Within DFT (r2SCAN), α-Ga2O3 (R-3c) with Zr on 1.56% of the Ga sites (6.5×10²⁰ cm⁻³) (periodic array of neutral dopants, at the undoped r2SCAN lattice, no spin-orbit coupling) (remark: the same calculation in HSE06 missed its lab check) is found to have a height of the Fermi level above the valence band top of 4.438 eV, an electron Drude effective mass of 0.379 m_0 and a Drude plasma frequency of 1.53 eV. heavily doped InP (F-43m) with 3.12% substitution of In by Hf ([Hf] = 6.1×10²⁰ cm⁻³) (periodic array of neutral dopants, at the undoped r2SCAN+rVV10 lattice, no spin-orbit coupling) was studied in LAK on r2SCAN geometries (remark: the same calculation in HSE06 missed its lab check; the band is ill-defined, so it's taken as rigid; dopant states pin the Fermi level, so the carrier count is an estimate), where its height of the Fermi level above the valence band top equals 1.937 eV and its optical band gap widening equals 0.351 eV. fluorine-doped c-SrTiO3 (Pm-3m) (F on 2.08% of O sites, 1.0×10²¹ F atoms per cm³) (periodic array of neutral dopants, at the undoped r2SCAN lattice, no spin-orbit coupling) was studied in LAK on r2SCAN geometries (remark: the same calculation in HSE06 missed its lab check; forms that distort the whole host were lower), where its height of the Fermi level above the valence band top equals 2.776 eV, its electron Drude effective mass equals 0.789 m_0 and its Drude plasma frequency equals 1.35 eV. GaAlAs2 (P-4m2) doped with tellurium to 6.8×10²⁰ cm⁻³ (3.12% of the arsenic sites) (ordered alloy, periodic array of neutral dopants, at the undoped r2SCAN lattice, no spin-orbit coupling) was studied in LAK on r2SCAN geometries (remark: the same calculation in HSE06 missed its lab check; the sampled k-points may miss some valleys), where its height of the Fermi level above the valence band top equals 2.187 eV, its optical band gap widening equals 0.239 eV, its electron Drude effective mass equals 0.354 m_0 and its Drude plasma frequency equals 1.63 eV. Within LAK on r2SCAN geometries, selenium-doped c-BN (F-43m) (Se on 6.25% of N sites, 5.3×10²¹ Se atoms per cm³) (periodic array of neutral dopants, at the undoped r2SCAN lattice, no spin-orbit coupling) (remark: the same calculation in HSE06 missed its lab check; the Fermi level is uncertain) is found to have a height of the Fermi level above the valence band top of 5.650 eV. InGaZnO4 (R3m) with Sn on 6.25% of the Zn sites (7.7×10²⁰ cm⁻³) (crystal with Ga and Zn in separate layers, periodic array of neutral dopants, at the undoped r2SCAN lattice, no spin-orbit coupling) was studied in LAK on r2SCAN geometries (remark: the same calculation in HSE06 missed its lab check; the Fermi level is uncertain), where its height of the Fermi level above the valence band top equals 3.262 eV and its optical band gap widening equals 1.307 eV. Within TASK on r2SCAN geometries, P6_3mc InN with a substitutional Te_N concentration of 8.9×10²⁰ cm⁻³ (2.78% of N sites) (periodic array of neutral dopants, at the undoped r2SCAN lattice, no spin-orbit coupling) (remark: the same calculation in HSE06 missed its lab check) is found to have a height of the Fermi level above the valence band top of 2.060 eV, an optical band gap widening of 1.638 eV, an electron Drude effective mass of 0.392 m_0 and a Drude plasma frequency of 1.77 eV. Within LAK on r2SCAN geometries, MgZnO2 (Pmc2₁) with W replacing 3.12% of the Mg atoms, a dopant density of 6.6×10²⁰ cm⁻³ (ordered alloy, periodic array of neutral dopants, at the undoped r2SCAN lattice, site symmetry m, no spin-orbit coupling) (remark: the same calculation in HSE06 missed its lab check; another form is close in energy, and other methods may prefer it) is found to have a height of the Fermi level above the valence band top of 3.588 eV, an optical band gap widening of 0.742 eV, an electron Drude effective mass of 0.475 m_0 and a Drude plasma frequency of 1.39 eV.